DFT results

* (110)-oriented RuAl with Al(N(CH₃)₂)2Cl adsorbed on its Al/Ru-terminated surface: rev-vdW-DF2 shortest adsorbate-to-substrate Al–Ru bond distance 2.62 Å, nearest-neighbor distance from adsorbate Al to surface Al 2.73 Å, shortest adsorbate-to-substrate N–Ru bond distance 2.28 Å, adsorbate Al–N bond length 1.90 Å, max. C-N bond length (adsorbate) 1.48 Å, adsorbate Al–Cl bond length 2.18 Å